DFT results

| compound | space group | functional | absorption of a small sphere in water (400 to 700 nm) [μm²/μm³] | absorption of a small sphere in water (700 to 1350 nm) [μm²/μm³] |
|---|---|---|---|---|
| bismuth tantalum sulfide Bi2Ta3S6 | P63/mcm | r2SCAN | 11 | 4.9 |